DFT results

Formula & Space group & Theory & Result \\
\hline
MgAu$_{7}$Ga$_{2}$Bi$_{2}$ & C2/m, no. 12 & r2SCAN meta-GGA & number of electrons in occupied 6s states per Bi atom 1.9; centroid of the occupied Bi 6s PDOS (E$_{F}$ = 0) -10.85 eV; number of electrons in occupied 6p states per Bi atom 3.1; centroid of the occupied Bi 6p PDOS (E$_{F}$ = 0) -3.08 eV \\
C$_{5}$H$_{12}$CuIN$_{2}$S & P-1, no. 2 & r2SCAN+rVV10 & elastic constant C$_{24}$ 3.7 GPa; elastic constant C$_{25}$ -0.2 GPa; elastic constant C$_{26}$ -0.2 GPa; elastic constant C$_{34}$ 0.8 GPa; elastic constant C$_{35}$ 2.3 GPa; elastic constant C$_{36}$ 1.3 GPa \\
Sr$_{2}$CaPt$_{2}$ & P4/mbm, no. 127 & r2SCAN meta-GGA & wavelength of the reflectance dip 410 nm; reflectance at the local minimum of the reflection spectrum 36 % \\
CaC$_{2}$ & I4/mmm, no. 139 & r2SCAN meta-GGA & zz component of the Ca electric-field-gradient tensor in its principal axis system -3.96 ×10²¹ V/m²; η of the EFG at Ca 0.00; size of the Ca NMR quadrupolar coupling C$_{Q}$ 3.90 MHz; frequency of the uppermost Ca NQR line 0.837 MHz; zz component of the C electric-field-gradient tensor in its principal axis system -7.17 ×10²¹ V/m²; η of the EFG at C 0.00 \\